crystal & symmetry & theory & alloy formation enthalpy from the Imm2 parent compounds ZrTiAs$_2$Te$_2$ and ZrTiAs$_2$Se$_2$ [meV per atom] \\
\hline
ordered Zr$_{0.5}$Ti$_{0.5}$AsTe$_{0.5}$Se$_{0.5}$ & Imm2 & RPA@r²SCAN & 27.97 \\